Formula; Space group; Functional; Remark; Result
Ta8CoSi3; P422, #89; PBEsol; -; net magnetization 0.00 μB/atom
amorphous AlO1.29N0.14 on gallium nitride; -; r²SCAN with hybrid band edges; "a learned potential made the glass; this method failed a lab check: barrier for electrons"; conduction band offset ΔEc (positive if lower in GaN) 2.30 eV